Simulation summary

With binary-encounter-Bethe (BEB) theory on G0W0 levels//ωB97X-D3(BJ), we obtain for gaseous OsF6 (name: osmium hexafluoride) (remark: not checked against measurements) a total electron-impact ionization cross section at 200 eV of 10.6 Å², a total electron-impact ionization cross section at 500 eV of 7.09 Å² and a total electron-impact ionization cross section at 1000 eV of 4.54 Å².
With binary-encounter-Bethe (BEB) theory on G0W0 levels//ωB97X-D3(BJ), we obtain for gaseous SiF3(O2CH) (name: trifluoro(formato)silane) (remark: not checked against measurements) a total electron-impact ionization cross section at 200 eV of 9.10 Å², a total electron-impact ionization cross section at 500 eV of 5.92 Å² and a total electron-impact ionization cross section at 1000 eV of 3.74 Å².